First-principles data

Ta2ReS4Se2 (space group P3m1, trigonal)
functional: optB88-vdW
remark: doubtful: it includes the strain energy of another functional's geometry
heat of formation: -0.90 eV atom⁻¹

BaSrSi4 (space group P2/m)
functional: OFR2
remark: doubtful: it includes the strain energy of another functional's geometry
heat of formation: -0.42 eV atom⁻¹

Na2HF (space group P4/mmm, tetragonal)
functional: PET-MAD-S 1.6+D3(BJ) (machine-learned potential)
heat of formation: -1.67 eV atom⁻¹

ordered Al0.5Ga0.5N (space group P3m1, trigonal)
functional: GW (G₀W₀@PBE)
computed bandgap energy: 4.12 eV